With PET-OMat-S (machine-learned potential), we obtain for BeAl2Se4 (I-4) a shear modulus (Hill average) of 28.32 GPa, a Young's modulus (Hill average) of 70.12 GPa, an elastic constant C11 of 67.16 GPa, an elastic constant C12 of 34.97 GPa, an elastic constant C13 of 31.03 GPa and an elastic constant C33 of 72.79 GPa. Calculations on bixbyite alumina with OFR2 yield a formation energy of -3.1 eV per atom. When Al2O3 (phase not stated) is measured, the formation enthalpy is -1676 kJ/mol (298.15 K).